DFT results

La2ScAu3Ga4 [P-4m2] was studied in DFT-r2SCAN, where its bulk resistivity times mean free path along the axis where the product is largest equals 31.4 ×10⁻¹⁶ Ω m².

orthorhombic Co5 Pd1 Ti6 [Immm] was studied in DFT-r2SCAN, where its bulk resistivity times mean free path along the axis where the product is largest equals 13.5 ×10⁻¹⁶ Ω m² and its current spin polarization equals 38 %.

Within r2SCAN+rVV10, orthorhombic As1 Ge1 La4 N1 [Cmcm] is found to have a bulk resistivity times mean free path along the axis where the product is largest of 69.6 ×10⁻¹⁶ Ω m² and a current spin polarization of 12 %.

Within DFT-r2SCAN, hexagonal Nb2 Pt1 Zn3 [P6₃/mmc] is found to have a bulk resistivity times mean free path along the axis where the product is largest of 20.0 ×10⁻¹⁶ Ω m².

La2GdMg3Rh2Pt [Amm2] was studied in DFT-r2SCAN, where its bulk resistivity times mean free path along the axis where the product is largest equals 30.4 ×10⁻¹⁶ Ω m² and its current spin polarization equals -6 %.

monoclinic Co2 Ge4 In1 Y4 [C2/m] was studied in DFT-r2SCAN, where its bulk resistivity times mean free path along the axis where the product is largest equals 113 ×10⁻¹⁶ Ω m².

BaCo2GeAs [I4mm] was studied in DFT-r2SCAN, where its bulk resistivity times mean free path along the axis where the product is largest equals 76.5 ×10⁻¹⁶ Ω m².

orthorhombic Ge2 La3 Y1 [Immm] was studied in DFT-r2SCAN, where its bulk resistivity times mean free path along the axis where the product is largest equals 119 ×10⁻¹⁶ Ω m².

SrSn5 [Immm] was studied in DFT-r2SCAN, where its bulk resistivity times mean free path along the axis where the product is largest equals 29.4 ×10⁻¹⁶ Ω m².

Sc2ZrRh4Zn [R-3m] was studied in DFT-r2SCAN, where its bulk resistivity times mean free path along the axis where the product is largest equals 25.2 ×10⁻¹⁶ Ω m².

LaGaGe2 [P-3m1] was studied in DFT-r2SCAN, where its bulk resistivity times mean free path along the axis where the product is largest equals 54.1 ×10⁻¹⁶ Ω m².

Within DFT-r2SCAN, orthorhombic Mg1 Pd1 Sn1 [Pnma] is found to have a bulk resistivity times mean free path along the axis where the product is largest of 26.1 ×10⁻¹⁶ Ω m².

Within DFT-r2SCAN, orthorhombic Au1 Ca1 Sr1 [Pnma] is found to have a bulk resistivity times mean free path along the axis where the product is largest of 29.2 ×10⁻¹⁶ Ω m².

Within DFT-r2SCAN, BaAg2Au2 [I4/mmm] is found to have a bulk resistivity times mean free path along the axis where the product is largest of 21.0 ×10⁻¹⁶ Ω m².

orthorhombic Fe6 Sc1 Ti5 [Immm] was studied in DFT-r2SCAN, where its bulk resistivity times mean free path along the axis where the product is largest equals 22.7 ×10⁻¹⁶ Ω m².

Sr2Ru7B8 [P42/m] was studied in DFT-r2SCAN, where its bulk resistivity times mean free path along the axis where the product is largest equals 41.4 ×10⁻¹⁶ Ω m².